Simulation summary

formula, symmetry, case, theory, remark, result
Hf6NO, R-3, 1.5 GPa, DFT (PBEsol), -, DOS near EF (about ±0.2 eV) 0.502 states/eV per atom
Ta-Co-Au compound TaCo4Au, F-43m, -, DFT (r2SCAN), -, DOS near EF (about ±0.2 eV) 1.032 states/eV per atom; electron spin polarization in an energy window around EF -65.87 %; maximum site-projected spin moment 1.763 Bohr magnetons
Nb-Sn compound NbSn, P2_13, -, DFT (LDA), -, DOS near EF (about ±0.2 eV) 0.522 states/eV per atom
Co-Ni compound Co4Ni, Immm, (100) plane strained biaxially by +0.8%, DFT (r2SCAN), -, DOS near EF (about ±0.2 eV) 0.877 states/eV per atom; electron spin polarization in an energy window around EF -69.81 %; maximum site-projected spin moment 1.931 Bohr magnetons
ZrS (zirconium sulfide), P4/nmm, "ε_[100] = -1%, uniaxial", DFT (PBEsol), -, DOS near EF (about ±0.2 eV) 0.660 states/eV per atom; Fermi velocity averaged over the Fermi surface 4.999 10⁵ m/s; strain energy 0.376 meV/atom; longitudinal stress in uniaxial tension (+) or compression (−) -0.828 GPa
Ge2TeSe6, C2/m, (010) plane strained biaxially by -0.8%, r2SCAN+rVV10, -, DOS near EF (about ±0.2 eV) 0.145 states/eV per atom; strain energy 0.754 meV/atom; mean in-plane stress (negative in compression) -0.536 GPa
K-Pd compound K2Pd, P6/mmm, -, AM05, -, DOS near EF (about ±0.2 eV) 0.313 states/eV per atom; Fermi velocity averaged over the Fermi surface 7.188 10⁵ m/s; elastic stiffness c11 23.87 GPa; elastic stiffness c12 24.38 GPa; elastic stiffness c13 6.46 GPa; elastic stiffness c33 29.17 GPa
Fe2Se3, R-3, on the lattice of Fe2S3, DFT (PBEsol), -, DOS near EF (about ±0.2 eV) 0.977 states/eV per atom
Cr-Ni-Bi compound CrNi6Bi, P4/mmm, -, WC, -, DOS near EF (about ±0.2 eV) 1.099 states/eV per atom; electron spin polarization in an energy window around EF 52.87 %; maximum site-projected spin moment 2.267 Bohr magnetons
Ba-Sr-Zn-Sn compound BaSrZn2Sn2, P-3m1, (0001) plane strained biaxially by -0.8%, DFT (r2SCAN), -, DOS near EF (about ±0.2 eV) 0.213 states/eV per atom; strain energy 1.459 meV/atom; mean in-plane stress (negative in compression) -0.854 GPa
Ti-Fe-Rh compound Ti4FeRh, P4/mmm, -, WC, -, DOS near EF (about ±0.2 eV) 0.857 states/eV per atom
Fe3GeN, Cmcm, -, DFT (PBEsol), -, DOS near EF (about ±0.2 eV) 0.830 states/eV per atom; electron spin polarization in an energy window around EF -49.31 %; maximum site-projected spin moment 1.634 Bohr magnetons
Cu6Sn, R-3m, -, r2SCAN+SOC, -, DOS near EF (about ±0.2 eV) 0.284 states/eV per atom
PbRhF6 (lead rhodium fluoride), R-3, -, DFT (LDA), -, DOS near EF (about ±0.2 eV) 0.845 states/eV per atom; electron spin polarization in an energy window around EF -70.85 %; maximum site-projected spin moment 0.576 Bohr magnetons
PbGe3C2, P3m1, (11-20) plane strained biaxially by -2.25%, DFT (r2SCAN), -, DOS near EF (about ±0.2 eV) 0.106 states/eV per atom; strain energy 12.28 meV/atom; mean in-plane stress (negative in compression) -4.839 GPa
FeCo8, I4/mmm, +2% uniaxial strain along [110], DFT (r2SCAN), -, DOS near EF (about ±0.2 eV) 0.676 states/eV per atom; electron spin polarization in an energy window around EF -62.55 %; maximum site-projected spin moment 2.882 Bohr magnetons
Pd-Zn compound PdZn, Pmmn, -, DFT (LDA), -, DOS near EF (about ±0.2 eV) 0.318 states/eV per atom; Fermi velocity averaged over the Fermi surface 8.205 10⁵ m/s
Cr2Ir, Cmcm, +1.5% biaxial strain in the (001) plane, DFT (PBEsol), "doubtful: the average over energy may be far from the value at the Fermi level itself, and can even change the other way", DOS near EF (about ±0.2 eV) 1.172 states/eV per atom
PdIn5, P4/mmm, +0.75% uniaxial strain along [110], r2SCAN+rVV10, -, DOS near EF (about ±0.2 eV) 0.351 states/eV per atom; strain energy 0.239 meV/atom; longitudinal stress in uniaxial tension (+) or compression (−) 0.373 GPa
Fe-Co-Ni compound FeCo2Ni2, R3m, (0001) plane strained biaxially by +1.5%, DFT (LDA), -, DOS near EF (about ±0.2 eV) 1.379 states/eV per atom; electron spin polarization in an energy window around EF -49.09 %; maximum site-projected spin moment 2.050 Bohr magnetons
WTa2VC3 (tungsten tantalum vanadium carbide), R3m, -, OFR2, -, DOS near EF (about ±0.2 eV) 0.424 states/eV per atom
Ni3Sb, I4/mmm, -, DFT (r2SCAN), -, DOS near EF (about ±0.2 eV) 0.725 states/eV per atom; Fermi velocity averaged over the Fermi surface 4.101 10⁵ m/s; modulus of rigidity (Hill average) 56.81 GPa; E_VRH 154.8 GPa; elastic stiffness c11 256.3 GPa; elastic stiffness c12 137.9 GPa
Sc6RuTe2 (scandium ruthenium telluride), P-62m, "ε_[1-100] = -2.25%, uniaxial", vdW-DF-cx, "doubtful: the cells may differ in a second way, such as a distortion that only some of them made, so their differences needn't come from the stated change", DOS near EF (about ±0.2 eV) 0.972 states/eV per atom
V2B (vanadium boride), I4/mcm, 5 GPa, AM05, -, DOS near EF (about ±0.2 eV) 0.602 states/eV per atom
YGaSnSi (yttrium gallium tin silicide), P4/mmm, (110) plane strained biaxially by +1%, DFT (r2SCAN), doubtful, DOS near EF (about ±0.2 eV) 0.372 states/eV per atom
Pu-Rh-In compound Pu2Rh2In, P4/mbm, -, DFT (LDA), -, DOS near EF (about ±0.2 eV) 2.868 states/eV per atom; electron spin polarization in an energy window around EF 79.67 %; maximum site-projected spin moment 4.810 Bohr magnetons
Ba3CaLa2N4 (barium calcium lanthanum nitride), Pm, 6 GPa, DFT (PBEsol), -, DOS near EF (about ±0.2 eV) 0.348 states/eV per atom
Hg3PbTe4, Pm-3m, -, SCAN, -, DOS near EF (about ±0.2 eV) 0.572 states/eV per atom
Ir-Co-Cu-Al compound IrCoCu2Al6, P3m1, -, DFT (r2SCAN), -, DOS near EF (about ±0.2 eV) 0.232 states/eV per atom
Pt-Pd compound Pt5Pd3, R-3m, -, DFT (PBEsol), -, DOS near EF (about ±0.2 eV) 1.924 states/eV per atom
V2WGe2 (vanadium tungsten germanide), P4/mbm, -, SOGGA, -, DOS near EF (about ±0.2 eV) 0.886 states/eV per atom
Ta5Cr4, I4/mmm, -, DFT (r2SCAN), -, DOS near EF (about ±0.2 eV) 0.818 states/eV per atom